First-principles data

crystal & case & functional & remark & calculated slab band gap before the recoil [eV] \\
\hline
I-modified H-Si(111) (originally one H on each top Si, 2.6 I/nm² in place of H) & recoil ejection of I from the surface, PKA: outermost I with 1 I–Si bond to the surface, direction: outward normal, cell: 1.15 nm², temperature: 0 K & r²SCAN & on a coarse k-mesh that may miss the band edges & 1.46 \\